Calculated properties

- Ag4Ca2Mg3 in Cmce: r2SCAN intraband plasma frequency 4.74 eV, RMS Fermi velocity 6.57 ×10⁵ m/s, figure of merit ρ0λ 15.5 ×10⁻¹⁶ Ω m², lowest Drude plasma frequency 4.34 eV, largest intraband plasma frequency 5.08 eV, resistivity scaling figure of merit ρλ for the best axis 14.2 ×10⁻¹⁶ Ω m²